Crystal	Symmetry	System	Functional	Tensile Cauchy stress σ at a strain of 1% [GPa]	Tensile Cauchy stress σ at a strain of 2.5% [GPa]	Tensile Cauchy stress σ at a strain of 5% [GPa]	Tensile Cauchy stress σ at a strain of 7.5% [GPa]	Tensile Cauchy stress σ at a strain of 10% [GPa]	Tensile Cauchy stress σ at a strain of 12.5% [GPa]
molybdenum (Mo)	Im$\bar{3}$m	ordered alloy with germanium at a site fraction x = 1/16 on the molybdenum sublattice, neutral Mo$_{15}$Ge supercell, space group Pm-3m, uniaxial tension along [100], transverse stresses relaxed	PBEsol	3.25	7.75	14.3	19.3	22.9	24.4